Simulation summary

| formula | space group | system | functional | remark | result |
|---|---|---|---|---|---|
| amorphous indium gallium oxide with an atomic In:Ga ratio of 1:2 | - | In atom (neighbours O at 2.08, 2.12, 2.19, 2.21, 2.21 and 2.45 Å; nearest metal Ga at 3.28 Å; 5.79 Å from the defect) at an O vacancy holding one H (charge 0; as H on metal; the missing O was bonded to 1 In and 2 Ga; nearest metals Ga at 1.7 Å, Ga at 1.9 Å, Ga at 3.0 Å, Ga at 3.2 Å and In at 3.3 Å) | HSE06 on r²SCAN geometries | a learned potential made the glass; it may ionize in a larger cell; this form is never the stable one in HSE06 | site-projected s spin magnetisation (PAW sphere) 0.004 electrons; p spin population ρ<sub>p</sub> inside the atom's PAW sphere 0.001 electrons; d-orbital spin population in the atom's PAW sphere 0.001 electrons |
| gas-phase dissociative electron attachment e⁻ + SbMe2(NEt2) → SbMe2⁻ + NEt2 | - | - | B2GP-PLYP-D3(BJ)//ωB97X-D3(BJ) | not checked against measurements | E<sub>th</sub> (thermochemical, 0 K) 1.42 eV |
| SiBr<sub>2</sub>N(CH<sub>3</sub>)<sub>2</sub>* dissociation into N(CH<sub>3</sub>)<sub>2</sub>* + SiBr<sub>2</sub>* on ScSi(010) with a mixed Sc/Si termination (c < a < b) | - | - | r²SCAN+rVV10//rev-vdW-DF2 | the same calculation in rev-vdW-DF2 missed its lab check; only an estimate, as no saddle converged; further bonds break past the saddle | forward barrier E<sub>a</sub>,fwd, referenced to the adsorbed reactant 0.74 eV |
| HfZrO4 | P-1 | Sr on Hf's site, an ordered alloy | r²SCAN with HSE06 band edges + a polaron self-interaction correction | a charge may not be stable; the host's gap may be too narrow; the carriers probably lie mostly on the host's atoms | E(2-/-) - E<sub>VBM</sub> 1.30 eV; E<sub>CBM</sub> - E(2-/-) 4.08 eV |
| amorphous indium gallium zinc oxide with an atomic ratio of In:Ga:Zn = 5:1:6 | - | In atom (with a share of the trapped electrons; neighbours O at 2.10, 2.13, 2.22 and 2.27 Å; nearest metal Zn at 2.84 Å; 2.43 Å from the defect) at an O vacancy holding one H (charge -1; as H on metal; the missing O was bonded to 1 In and 2 Zn; nearest metals Zn at 1.9 Å, Zn at 2.0 Å, In at 2.4 Å, In at 2.7 Å and Zn at 2.8 Å) | r²SCAN | not checked against measurements; a learned potential made the glass; metals trap two of the electrons, and in HSE06 such forms are almost never as stable as charge +1; without the cell's charged background, about 0.2 eV higher per unit of positive charge; with the core hole its sign may differ | initial-state ΔBE(In 1s) vs. the In mean in the defect-free film 0.48 eV; In 1s binding energy shift in the initial-state approximation, relative to the same atom without the defect 0.59 eV |
| gaseous AgCl | - | name: silver monochloride | binary-encounter-Bethe (BEB) theory on G0W0 levels//ωB97X-D3(BJ) | not checked against measurements | total electron impact ionisation cross-section at 70 eV 9.63 Å²; total electron impact ionisation cross-section at 100 eV 9.39 Å²; total electron impact ionisation cross-section at 200 eV 7.61 Å²; total electron impact ionisation cross-section at 500 eV 4.60 Å²; total electron impact ionisation cross-section at 1000 eV 2.82 Å² |
| anatase-phase TiO<sub>2</sub> with 2 Ga substituted for Ti and 1 O atom removed in a cell of 24 formula units | - | lowest-energy arrangement found, relaxed stress-free, SG Pm, a ≤ b per the ideal anatase lattice, single domain at 0 K with strain fixed | r²SCAN+rVV10 with PBEsol's Born charges and ε∞ | this method missed its lab check | b-axis large-signal dielectric constant κ for a ±1 MV/cm field swing 51.7; polarisation response to a 1 MV/cm field along b, in the less polarisable sense 4.49 μC cm⁻²; ESD at 1 MV/cm along b (stiffer bias polarity) 2.24 J/cm³; change in polarization on applying 1 MV/cm along the softer of the ±b directions 4.50 μC cm⁻²; energy stored per unit volume in a 1 MV/cm field along the softer of the ±b directions 2.24 J/cm³ |
| an intermediate of the gas-phase oxidative addition Mo(CO)5 + HBr → MoHBr(CO)5 | - | singlet, with both the old and the new bonds | ωB97X-V | - | overall charge on the first reactant's atoms by Hirshfeld (stockholder) partitioning -0.08 e |
| amorphous In-Zn oxide (In:Zn = 1:1) | - | In atom (with a share of the trapped electrons; neighbours O at 2.11, 2.11 and 2.18 Å; nearest metal Zn at 2.90 Å; 1.37 Å from the defect) at an O vacancy (charge 0; the missing O was bonded to 2 In and 2 Zn; nearest metals In at 1.4 Å, Zn at 1.7 Å, In at 2.6 Å, Zn at 2.7 Å and Zn at 3.0 Å) | LAK on r²SCAN geometries | such values missed their lab check, which had only other elements; a learned potential made the glass; it may ionize in a larger cell | ¹¹⁵In nuclear quadrupole coupling constant (C_Q) 388 MHz; EFG asymmetry parameter η 0.21 |
| α-cristobalite SiO2(101) with 4.9 single silanols per nm² | - | band of the O-H stretch of OH bonded to Ta (3 modes per cell) at the reacting site before the step Ta-O-H* + HfCl4 → Ta-O-HfCl3* + HCl (earlier: TaCl5 binds at O-H and loses Cl as HCl, then H2O replaces the grafted group's Cl with OH, releasing HCl (four times)), 1.6 nm² cell | rev-vdW-DF2 | - | bond length averaged over the stretching bonds 0.972 Å |
| unpassivated (0001) face of hexagonal La<sub>2</sub>O<sub>3</sub> | - | ordered monolayer of the carboxylic acid C5H10O2 (R-COOH → RCOO* + H*, R = butyl, H* on a surface anion) | r²SCAN+rVV10 on rev-vdW-DF2 geometries | not checked against measurements; a small difference, which magnifies errors; at one density or more, includes a rearrangement of the surface | energy change per molecule added on taking the packing density from 2.99 to 3.74 per nm² (negative if energy is released) -2.9 eV; energy change per molecule added on taking the packing density from 3.74 to 4.99 per nm² (negative if energy is released) -2.0 eV |
| the gas-phase reaction MoO2(acac)2 + SiH(NH2)3 → MoH(O)2(acac) + Si(NH2)3(OC(CH3)(CHC(O)(CH3))) | - | second reactant: a molecular model of a hydride on nitride; surface modeled: silicon nitride; acac: acetylacetonate | ωB97X-D3(BJ) | - | entropy change of the reaction at 298 K and 1 bar 26.7 J/(mol K); ΔZPVE from reactants to products -0.4 kJ mol⁻¹ |
| Si(OEt)4 adsorbed on fluorinated bixbyite In2O3(111), with 3.4 bridging F per nm² | - | 0.56 intact molecules per nm² | r²SCAN+rVV10 | a bond of the surface opens | total Bader charge summed over the adsorbate atoms, net of nuclear charge 0.17 e; VL shift upon adsorption -0.80 eV |
| a-ZnSnO<sub>3</sub> | - | reaction Zn-O + H2 → Zn-H + H-O of one molecule with one Zn-O bond, at one representative 1.99 Å Zn–O bond, attacked Zn coordinated by 4 O, leaving O by 4 Zn at 90°, 109° and 113° to that bond | rev-vdW-DF2 on r²SCAN+rVV10 geometries | barely checked against measurements; a learned potential made the glass; other bonds change too; probably about 0.2 eV too low, to judge by coupled cluster on molecules; the search is unsure in glasses with a metal; reducing the cations instead may be far more favourable; a higher saddle may lie on the way | TS energy (relative to the isolated molecule and bare glass) 1.76 eV |
| W_Si at the CoSi<sub>2</sub>(111)/Ru(0001) coincidence interface (Si-terminated CoSi<sub>2</sub>) | - | interfacial solute density of one atom per 0.86 nm², 7:13 surface cells in coincidence at 5.2°, ruthenium layer strained by 2% and 2% | PBEsol | not checked against measurements; an idealized interface, with no sites tried inside the Ru | E<sub>seg</sub>,min (from a substitutional site in bulk CoSi<sub>2</sub>, negative if bound) -0.03 eV |
| substitutional W (Ni site) at the (011) twin boundary of NiSi in the MnP structure | - | solute coverage 1.51 atoms/nm² | r²SCAN | - | shortest tungsten-silicon distance 2.35 Å; shortest tungsten-nickel distance 2.70 Å; Q<sub>Bader</sub> of solute W 0.12 e; Δδ<sub>n</sub> (normal expansion, relative to clean GB) 0.07 Å |
| zirconium nitride | Fm-3m | randomly placed Ta atoms on Zr sites, concentration 6% on the zirconium sublattice, 2.9 per 100 sites overall | PBEsol | - | N(E<sub>F</sub>) 0.30 states/(eV atom) |
| cyclo[CH(SiH<sub>2</sub>)CHCHCHCH] in the adsorbed state on the (210) facet of HfSi terminated by silicon (Miller indices for b < c < a) | - | - | r²SCAN+rVV10//rev-vdW-DF2 | the same calculation in rev-vdW-DF2 missed its lab check | E<sub>form</sub> (ref. SiH<sub>4</sub>(g), CH<sub>4</sub>(g), H<sub>2</sub>(g)) 5.14 eV |
| GaN (space group P63mc) with 1.39% Pb occupancy of the Ga sites (6.1×10²⁰ Pb atoms per cm³) | - | periodic charge-neutral doping, pristine r2SCAN lattice constants, SOC not included | TASK on r²SCAN geometries | not checked against measurements | calculated VBM-referenced mean energy of the in-gap impurity band (IB) for majority spin 2.11 eV; calculated lower edge of the majority-spin in-gap impurity band relative to the VBM 1.96 eV; calculated upper limit of the majority-spin band of impurity gap states above the valence-band maximum (VBM) 2.15 eV; filling fraction of the dopant-induced majority-spin band in the gap 100 %; Pb-projected weight of the in-gap impurity band (majority spin) 32 %; contribution of the atoms neighboring Pb to the majority-spin in-gap impurity band 53 % |
| gas-phase proton-transfer reaction Al(C<sub>2</sub>H<sub>5</sub>)<sub>3</sub> + CH<sub>3</sub>SH → Al(C<sub>2</sub>H<sub>5</sub>)<sub>2</sub>(CH<sub>3</sub>S) + C<sub>2</sub>H<sub>6</sub> | - | - | PW6B95-D3(BJ)//ωB97X-D3(BJ) | - | enthalpy change from reactants to products at 298 K -126.6 kJ mol⁻¹ |
| bare Pt(111) | - | surface Pt atom (bonded to 2 H and 9 Pt; 0.1 Å above the adsorbate-free surface's top heavy atom; one of 2 alike) beside reacted Si2H6 (split into 2 × SiH (on Pt) and 4 × H (on Pt)), coverage 0.94 per nm² | r²SCAN on r²SCAN+rVV10 geometries | other products may be lower | atoms-in-molecules (AIM) charge on Pt in the ground state -0.01 e; final-state Bader charge of Pt, including the core-hole charge 0.06 e; initial-state ΔBE(Pt 4f7/2) range across like atoms (max − min) 0.15 eV |
| amorphous gallium zinc oxide with an atomic Ga:Zn ratio of 5:1 | - | O atom (bonded to 2 Ga and 1 Zn; 3.79 Å from the defect) at an O vacancy with one H 4.0 Å away (charge +1; as H on metal; the missing O was bonded to 3 Ga; the metals nearest to the vacant site are Ga at 1.7 Å, Ga at 2.1 Å, Ga at 2.4 Å, Ga at 3.0 Å and Ga at 3.4 Å) | LAK on r²SCAN geometries | such values missed their lab check; a learned potential made the glass; includes a lasting rearrangement of the glass | oxygen-17 quadrupolar coupling C_Q 4.87 MHz |
| amorphous indium gallium oxide with an atomic In:Ga ratio of 3:1 | - | In atom (neighbours O at 2.11, 2.14, 2.20, 2.21 and 2.39 Å; H at 1.85 Å; nearest metal Ga at 3.23 Å; 1.85 Å from the defect) at an O vacancy holding two H (charge 0; as two H on metals; the missing O was bonded to 3 In and 1 Ga; nearest metals Ga at 2.1 Å, In at 2.2 Å, In at 2.2 Å, In at 2.3 Å and In at 3.6 Å) | HSE06 on r²SCAN geometries | such values missed their lab check, which had only other elements; a learned potential made the glass | ¹¹⁵In nuclear quadrupole coupling constant (C_Q) 201 MHz; EFG asymmetry parameter η 0.77 |
| silicon | Fd-3m | interstitial Be at the 90° Shockley partial, Burgers vector 1/6⟨112⟩, line along ⟨110⟩, glide plane (111), core structure: glide set, with the double-period reconstruction, one defect per 15.4 Å of line | HSE06 on r²SCAN geometries | the same calculation in r2SCAN missed its lab check | segregation energy from the bulk (charge state +1) to the dislocation core (charge state 0), Fermi level at mid-gap, sign chosen so that positive means attraction 0.67 eV; segregation energy to the dislocation for charge state +2, sign chosen so that positive means attraction 0.56 eV; segregation energy to the dislocation for charge state +1, sign chosen so that positive means attraction 0.49 eV; segregation energy to the dislocation for charge state 0, sign chosen so that positive means attraction 0.98 eV |